Computed values

r2SCAN meta-GGA predicts that an O dangling bond (backed by one Si) with Cl in place of the O near the interface of SiO2 on Si(001) (model 3) (5.4 Å into the amorphous SiO2 from interface 1) (remark: one site in one model; shallow levels aren't counted) has an equilibrium charge state for any Fermi level position in the Si gap of 0.00 e.
HSE06 hybrid DFT gives an O vacancy with added 2 F near the interface of Si4O5N2 on Si(001) (0.3 Å into the a-Si₄O₅N₂ from interface 1) (remark: one site in one model; shallow levels aren't counted) an equilibrium charge state for any Fermi level position in the Si gap of 0.00 e.
TASK gives an O vacancy near the interface of Hf₀.₅Zr₀.₅O₂/SiO₂ on the Si(001) substrate (1.8 Å into the amorphous Hf0.5Zr0.5O2 from interface 3, the second interface of SiO2 with Hf0.5Zr0.5O2, at a site bonded to 1 Hf + 1 Si) (remark: one site in one model; shallow levels aren't counted) an equilibrium charge state for any Fermi level position in the Si gap of 0.00 e.
TASK predicts that an N DB with two Si back bonds near the Si₂N₂O/(001) Si interface (4.6 Å into the a-Si₂N₂O from interface 1) (remark: one site in one model; shallow levels aren't counted) has an equilibrium charge state for any Fermi level position in the Si gap of -1 e.
TASK gives an O vacancy near the interface of HfO2/SiO2 on Si(001) (0.1 Å into the amorphous SiO2 from interface 1, the upper (001) face of Si against SiO2, at a site bonded to 2 Si) (remark: one site in one model; shallow levels aren't counted) an equilibrium charge state for any Fermi level position in the Si gap of 0.00 e.
HISS predicts that a Si dangling bond (backed by three Si) with added OH near the interface of Al2O3 on Si(001) (0.9 Å into the Si from interface 1, the upper (001) face of Si against Al2O3) (remark: one site in one model; shallow levels aren't counted; a lower structure may be missing; the passivant also bonds to other atoms) has an equilibrium charge state for any Fermi level position in the Si gap of 0.00 e.
HISS predicts that a silicon dangling bond with three silicon neighbors after fluorine addition, close to the interface of HfO₂ with Si(001) (0.6 Å below the upper HfO₂/Si(001) interface (interface 1), in the Si) (remark: one site in one model; shallow levels aren't counted; a lower structure may be missing) has an equilibrium charge state for any Fermi level position in the Si gap of 0.00 e.
r2SCAN meta-GGA predicts that an N DB with two Si back bonds near the Si₃N₄/(001) Si interface (at a depth of 0.7 Å in the Si from interface 1) (remark: one site in one model; shallow levels aren't counted) has an equilibrium charge state for any Fermi level position in the Si gap of -1 e.